Computed values

Al2O3 (No. 148), +2% [0001] uniaxial strain, lateral dimensions fixed by PBE+D3(BJ) → static permittivity 9.8 [measured: unstrained Al2O3 (phase not stated): static permittivity = 9.8 (ceramic)]
NiSeO3 (No. 62) by PBE+U → net moment 0.00 μB per atom
Cd3Zn3STe5 (Cm), -1.5% biaxial strain in the (001) plane, other dimensions held by DFT-PBEsol → computed smallest direct gap 0.627 eV
Pd2Co3Si10 (No. 166) by PET-OMat-S (machine-learned potential) → bulk modulus 136 GPa
PdNi9Al2 (No. 123), (001) plane strained biaxially by -3% by DFT-PBE (remark: doubtful) → net moment 0.23 μB per atom
NiCu3 (Pm-3m) by DFT-PBE → density of states within about 0.2 eV of the Fermi level 0.563 states/eV per atom, mean Fermi velocity 4.159 10⁵ m/s
Ir2GeSi2 (No. 139), +2.25% biaxial (001) strain at constant perpendicular cell length by DFT-r2SCAN → density of states within about 0.2 eV of the Fermi level 0.408 states/eV per atom, energy relative to the unstrained cell 20.66 meV/atom, mean in-plane stress, positive in tension 8.588 GPa
Ca2TiSnO6 (No. 25), at a pressure of 16 GPa by DFT-PBEsol → lattice constant a 3.828 Å, lattice constant b 7.623 Å, lattice constant c 3.899 Å, density 5.002 g/cm³, mean distance to the nearest neighbour 1.992 Å, shortest distance from O to its first shell of neighbours 1.810 Å
RhCuAl4 (No. 123), at a pressure of 2.5 GPa by TPSS → volume 16.1 Å³ per atom
Co2Ni (No. 8) by PET-OMat-S (machine-learned potential) → bulk modulus 174 GPa
HfVS4, sheet by DFT (LDA) → work function 5.94 eV
BaMnPbBi (No. 44), +1.2% uniaxial deformation along [001] by DFT-PBEsol → density of states within about 0.2 eV of the Fermi level 0.616 states/eV per atom, largest spin moment on one atom 3.949 μB
GeSi2 (No. 119), (001) plane strained biaxially by -0.5% by SCAN → computed smallest direct gap 0.844 eV
Ta3WC4 (No. 15) by RPBE (remark: doubtful: it includes the strain energy of another functional's geometry) → energy relative to the C2/m order with 46% unlike pairs 2.016 meV/atom
high quartz (SiO2), (11-20) plane strained biaxially by +1.6% by HSE06@PBE → computed band gap 7.25 eV [measured: unstrained SiO2 (hexagonal, P3121): band gap = 8.9 eV (direct)]
InSb2AlN4 (P3m1) by MACE-MPA-0 (machine-learned potential) → energy of formation 0.08 eV per atom